Computed values

## CuB2PS2 [I-4m2]
DFT-PBE results
magnetic moment: 0.0 Bohr magnetons per atom

## Laves phase Ti2Ni3Si
DFT-PBE results
magnetic moment: 0.0 Bohr magnetons per atom

## GaGe2Sb [Pmn21]
DFT-r2SCAN results
magnetic moment: 0.0 Bohr magnetons per atom

## NaTiCl3 [Pnma]
r2SCAN+U+rVV10 results
magnetic moment: 0.4 Bohr magnetons per atom

## Ac4BiO4Br [P4/mmm, No. 123]
r2SCANh results
magnetic moment: 0.0 Bohr magnetons per atom

## Mn5NiGa3 [C2/m, No. 12]
DFT-r2SCAN results
magnetic moment: 1.6 Bohr magnetons per atom

## Co2RhSn [F-43m, No. 216]
DFT-r2SCAN results
magnetic moment: 0.9 Bohr magnetons per atom

## ScCo4P2 [P42/mnm, No. 136]
DFT-r2SCAN results
magnetic moment: 0.0 Bohr magnetons per atom

## Sc2AgAl [Fm-3m, No. 225]
DFT-PBE results
magnetic moment: 0.0 Bohr magnetons per atom

## VClF [I41md, No. 109]
r2SCAN+U results
magnetic moment: 0.0 Bohr magnetons per atom

## CsZnAs [P63/mmc, No. 194]
r2SCAN+rVV10 results
magnetic moment: 0.0 Bohr magnetons per atom

## Ti5Ni2Be11 [R-3m]
DFT-r2SCAN results
magnetic moment: 0.3 Bohr magnetons per atom

## RuOF2 [C2221, No. 20]
DFT-r2SCAN results
magnetic moment: 0.0 Bohr magnetons per atom

## CaRu2Be2 [I4/mmm, No. 139]
DFT-r2SCAN results
magnetic moment: 0.4 Bohr magnetons per atom

## KMnOF2 [I4/mcm]
DFT-r2SCAN results
magnetic moment: 0.0 Bohr magnetons per atom

## Cs2CuInCl6 [Cmcm, No. 63]
r2SCAN+rVV10 results
magnetic moment: 0.0 Bohr magnetons per atom

## ZnInBS4 [I-4, No. 82]
r2SCANh results
magnetic moment: 0.0 Bohr magnetons per atom

## BaSrCu2As2 [P-3m1]
DFT-r2SCAN results
magnetic moment: 0.0 Bohr magnetons per atom

## Mo2OF4 [Cmmm]
r2SCAN+U results
magnetic moment: 0.0 Bohr magnetons per atom

## HoPd4Au3 [I4/mmm, No. 139]
vdW-DF3-opt2 results
remark: 4f moments left out
magnetic moment: 0.0 Bohr magnetons per atom

## Li2MgGeO4 [Pc]
DFT-r2SCAN results
magnetic moment: 0.0 Bohr magnetons per atom

## CoAlO3 [R-3, No. 148]
DFT-r2SCAN results
magnetic moment: 0.0 Bohr magnetons per atom

## NaIr4CdSi4 [P4/mmm, No. 123]
DFT-r2SCAN results
magnetic moment: 0.0 Bohr magnetons per atom

## Ba3Al2P4 [C2/c, No. 15]
r2SCAN+rVV10 results
magnetic moment: 0.0 Bohr magnetons per atom